First-principles data

[MACE-MPA-0 (machine-learned potential)] potassium nitrite (space group #38) (remark: doubtful: it relaxed to a cell whose proportions differ from the given one's by over 8%; without LO-TO splitting): highest phonon wavenumber at q = 0 (without LO–TO splitting) = 1309 cm-1
[PBEsol] LaGaAl (space group P63/mmc) (remark: without LO-TO splitting): highest phonon wavenumber at q = 0 (without LO–TO splitting) = 333 cm-1
[r2SCAN] In4GaAs3Sb2 (space group #160) (remark: without LO-TO splitting): highest phonon wavenumber at q = 0 (without LO–TO splitting) = 222 cm-1
[PBEsol] BiGaO2S (space group #99) (remark: without LO-TO splitting): highest phonon wavenumber at q = 0 (without LO–TO splitting) = 509 cm-1
[PBEsol] TiWCu2Ge4 (space group #99) (remark: without LO-TO splitting): highest phonon wavenumber at q = 0 (without LO–TO splitting) = 279 cm-1
[PET-OMat-S (machine-learned potential)] MgZn2SbS4 (space group I-42m) (remark: without LO-TO splitting): highest phonon wavenumber at q = 0 (without LO–TO splitting) = 321 cm-1
[PET-OMat-S (machine-learned potential)] distrontium cuprate (space group #71) (remark: without LO-TO splitting): highest phonon wavenumber at q = 0 (without LO–TO splitting) = 500 cm-1
[HSE06] GdTaO4 (space group P2/c) (remark: without LO-TO splitting): highest phonon wavenumber at q = 0 (without LO–TO splitting) = 820 cm-1